GGA-PBEsol predicts that the band of the antisymmetric C-H stretch of CH3 bonded to O (2 modes per cell) at the reacting site after the step O-H* + SiMe3(OMe) → O-SiMe2(OMe)* + CH4 on (101)-oriented alpha-cristobalite SiO2 with 4.9 Q3 Si-OH surface sites per nm² (1.6 nm² cell) (remark: such values missed their lab check in r2SCAN+rVV10; the product may have lower forms) has an intensity-weighted average harmonic wavenumber of 3020 1/cm.
HSE06 ΔSCF gives an added N atom (bonded to 3 Ge at 1.90 to 1.92 Å; 1.2 Å into the Ge from the interface) at a Ge dangling bond (backed by three Ge) with N in place of the Ge (charge -2; 1.2 Å into the Ge from the interface) in a stack of Al2O3 on Ge(001) (remark: atoms' shifts narrowly missed their lab check; one small model of the interface) a Ge-VBM-referenced N 1s binding energy Eb with single-line calibration to experiment of 396.15 eV.
PBEsol ΔSCF on r²SCAN+rVV10 geometries gives a C atom (in C4H10AlO; bonded to H, O and 2 C) of the adsorbed product of the step AlMe2(OiPr) → AlMe(OiPr)* + Me* on bare (0001) β-Si3N4 (coverage 0.67 per nm²) (remark: its lab check passed, but had no case like this; the surface is metastable, as it has a lower form; the product may have lower forms) a binding energy Eb of the carbon 1s level with respect to the vacuum level of the surface without adsorbates (calibrated to one measured line) of 292.52 eV.
rev-vdW-DF2 predicts that the reaction cyclo[CH(SiCl3)CHCHCHCH]* → cyclo[CH(SiCl2)CHCHCHCH]* + Cl* on Si-terminated HfSi(210) (axes b < c < a) (remark: not checked against measurements) has a ΔrE for separately adsorbed species of -2.07 eV.
r2SCAN meta-GGA gives a pair made of N on the O site and a La vacancy defect (NO–VLa) in hexagonal La2O3 in P-3m1 (charge +4, at a 4-fold site of O, C1 symmetry) a mean N–O distance (defect N to 3 O neighbours) of 1.254 Å and a total spin magnetic moment of 0 μB.
PBEsol with a finer k-mesh on r²SCAN+rVV10 geometries predicts that a (001)-oriented polar orthorhombic Hf0.5Zr0.5O2 film (space group Pca2_1) between two short-circuited RuAl(110) electrodes (8 cation planes thick, ordered alloy, CsCl-type RuAl strained to fit the film, abrupt single-domain model, polarization counted from cubic fluorite, with 1 O removed for each outermost cation at its top interface) (remark: not checked against measurements) has an energy asymmetry between the polar states, E(Pup) − E(P_down) of 0.40 J/m2.
PBEsol on HSE06 geometries predicts that Pt on the Ga site (PtGa) in GaN (charge +2, spin 1/2, about Cs symmetry, nucleus: N with 4 Ga at 1.92 to 1.96 Å, 4.91 Å from the atom with the most spin, mean of 2 alike) has an isotropic part of the nitrogen-14 hyperfine tensor of 3.71 MHz, a dipolar hyperfine coupling T of ¹⁴N (A∥ = A_iso + 2T) of 1.48 MHz, an e²Qq/h (¹⁴N) of 0.17 MHz and a site spin magnetisation (Voronoi-cell integration) of 0.028 electrons.
r2SCAN meta-GGA predicts that an In atom (bonded to 6 O; 3.46 Å from the defect) at an O vacancy holding one H (charge +1; as H on metal; the missing O was bonded to 3 Ga; nearest metals Ga at 2.0 Å, Ga at 2.1 Å, Ga at 2.2 Å, In at 3.5 Å and In at 3.7 Å) in a-InGaO (In:Ga = 1:5) (remark: not checked against measurements; a learned potential made the glass; without the cell's charged background, about 0.2 eV higher per unit of positive charge; with the core hole its sign may differ) has an In 1s BE shift (initial state only) vs. mean In BE of the defect-free film of 0.18 eV and an initial-state In 1s core-level binding energy shift relative to the same atom in the defect-free structure of -0.07 eV.
r²SCAN+rVV10 predicts that the etch step (*Ge)(*Si)(*SiH)Ge(OH) + H2O(g) + H2O(g) → (*Ge)(*Si)Ge(OH)2 + *SiH2 + H2O(g) (H2O breaking the Ge-Si dimer bond, with a second H2O as the proton's relay) on Si0.5Ge0.5(100)(2×1) with two H per dimer (one on each atom) (at the Ge that starts bonded to O at 1.81, Si at 2.40, Si at 2.48 and Ge at 2.45 Å, whose 2.48 Å bond breaks, 1.22 nm² cell) (remark: one random arrangement of the alloy; the saddle covers only part of the step) has a zero-point contribution to the activation barrier measured from the adsorbed reactant of -0.12 eV and a zero-point correction to the barrier measured from the separated reactants of 0.07 eV.
LAK on r²SCAN geometries gives an O atom (bonded to 1 In and 3 Zn; 3.56 Å from the defect) at an O vacancy holding one H (charge +1; as H on metal; the missing O was bonded to 2 In and 2 Zn; nearest metals Zn at 2.0 Å, Zn at 2.0 Å, In at 2.2 Å, In at 2.9 Å and Zn at 3.2 Å) in a-InZnO (In:Zn = 1:5) (remark: such values missed their lab check; a learned potential made the glass) a ¹⁷O C_Q of 1.51 MHz.
r²SCAN+rVV10 on rescaled r²SCAN geometries predicts that one N atom captured by the Ti monovacancy in TiC in Fm-3m (N next to 5 Ti, host C displaced off the lattice sites, including the vacancy's formation, N taken from NH3 with release of H2, removed Ti referred to the pure element) (remark: not checked against measurements) has a solution energy E_sol excluding zero-point energy of 5.20 eV and an impurity solution energy after r2SCAN zero-point correction of 4.78 eV.
GGA-PBEsol predicts that Cl on the Se site (ClSe) in 2H-WSe2 in P63/mmc (2H polytype, at the measured lattice, charge +1, C3v symmetry) has a mean Cl–W distance (defect Cl to 3 W neighbours) of 2.447 Å.
HSE06 hybrid DFT gives a pair made of Y on the Hf site and Y on the Zr site (YHf–YZr) in ZrHfO4 in Pc (polar orthorhombic phase, Hf and Zr in alternate (001) planes, charge -1, spin 1/2, about C1 symmetry, nucleus: Y with 8 O at 2.15 to 2.98 Å, part of the defect, 2.38 Å from the atom with the most spin) (remark: this charge is never the stable one) a site spin magnetisation (Voronoi-cell integration) of -0.002 electrons and an atomic d spin population ρd (PAW sphere) of -0.003 electrons.
HSE06 hybrid DFT predicts that Zr on the Sb site (ZrSb) in stibnite Sb2S3 in Pnma (on the 4c site with 5 S neighbours at a mean 2.70 Å) (remark: a lower state may be missing; this method missed its lab check) has a most positive stable charge of 1 e and a lowest stable charge state of -1 e.
rev-vdW-DF2 predicts that solid Dy(C11H24N3)(C5H5)2 (C11H24N3 has SMILES CC(C)[N-]C(=NC(C)(C)C)NC(C)C) (molecular crystal, space group Pbca, 8 formula units per primitive cell) (remark: this method missed its lab check on differences between like compounds; this functional's sublimation energies depend on the pseudopotentials) has an electronic sublimation energy (no vibrational corrections) of 139.0 kJ/mol, an approximate solid-to-gas enthalpy change at 298 K (static energy change − 2RT) of 134.1 kJ/mol, a ΔE (crystal → unrelaxed gas-phase molecules) of 143.3 kJ/mol and a molecular relaxation energy (gas-phase minimum minus isolated molecule at its crystal geometry) of -4.3 kJ/mol.
r2SCAN meta-GGA predicts that AlMo3 in Pm-3n (Cr3Si-type structure, in tension along [111], other stresses relaxed) has a lateral strain normal to both the tensile axis and [1-10] at 1% elongation of -0.3 %, a lateral strain normal to both the tensile axis and [1-10] at 2.5% elongation of -0.7 %, a lateral strain normal to both the tensile axis and [1-10] at 5% elongation of -1.3 %, a lateral strain normal to both the tensile axis and [1-10] at 7.5% elongation of -1.9 %, a lateral strain normal to both the tensile axis and [1-10] at 10% elongation of -2.5 % and a lateral strain normal to both the tensile axis and [1-10] at 12.5% elongation of -3.1 %.
r²SCAN on r²SCAN+rVV10 geometries predicts that one N2 molecule in amorphous Ga2O3 (at one cell's lowest site, centred 2.12 Å from the nearest atom of the undisturbed glass, closest contact N to O 2.47 Å) (remark: not checked against measurements; a learned potential made the glass) has a dissolution energy (referenced to the free gas, negative if favorable) of 1.25 eV.
HISS predicts that a vacancy on the Si site near the SiO2-on-4H-SiC(1-100) interface (5.5 Å into the 4H-SiC from interface 1, at a site bonded to 4 C) (remark: one site in one model; one charge is only metastable; the same calculation in HSE06 missed its lab check) has a thermodynamic transition level ε(-3/-4) relative to the 4H-SiC valence band maximum of 3.86 eV.
r²SCAN+rVV10 gives the etch step HF(g) → F (on 1 Ga) + H (on 1 Sb) (HF splitting its H-F bond, starting over Ga and Sb) on clean GaSb(110) surface (1.58 nm² cell) a zero-point contribution to the activation barrier measured from the adsorbed reactant of -0.14 eV, a zero-point correction to the barrier measured from the separated reactants of -0.10 eV, a ZPE correction to E_ads (before reaction) of 0.04 eV and a change in zero-point energy from the separated reactants to the product of -0.03 eV.
B3LYP-D4/C-PCM with no outer waters gives [TeO(C3H3O4)2(OH)3]- (solvent: water) (octahedral, singlet, ligand bound by 2 carboxyl O, protonated at carboxyl O ×2; ligand, in any protonation state: malonate) an O–H bond length of the H with the most positive partial charge of 0.977 Å, a zero-point energy (ZPE) of 468.2 kJ/mol and a Te coordination number of 6.
TASK on r²SCAN geometries gives AlSb (F-43m) with Te on 6.25% of the Sb sites (1.1×10²¹ cm⁻³) (periodic array of neutral dopants, at the undoped r2SCAN+rVV10 lattice, no spin-orbit coupling) (remark: the same calculation in HSE06 missed its lab check) a calculated band-gap change ΔEg for jellium electron doping of the pure host to the same carrier concentration of -0.072 eV.
ωB97M-V/C-PCM//B3LYP-D4 predicts that the cleavage of the Si–N bond of the silicon nitride cluster model Si(NH2)2(OH)-NHSiH3 by H3PO4 in aqueous solution (1 further explicit water, etchant at 1 mol/L, associative path) (remark: this method missed its lab check) has a product-complex free energy at 25 °C, referenced to the free reactants of -39.6 kJ/mol.
PBE0-D4//rev-vdW-DF2 gives solid Zr2(acac)2(OiPr)6 (molecular crystal, space group P-1, 1 formula unit per primitive cell) (remark: the same calculation in rev-vdW-DF2 missed its lab check on differences between like compounds; melting and decomposition are ignored; this method overstates metal-organics' vapor pressures, on average over tenfold; the volume may be wrong, to judge by measurements) a log₁₀(P_sat/Pa) at 25 °C of -0.9.
r2SCAN meta-GGA gives Ti interstitial in a-HfO2 (charge +2, mean over cells' lowest sites) (remark: a learned potential made the glass; an electronic state is unsure) a q_Bader(Ti) of 1.73 e and a net spin moment of 1 μB.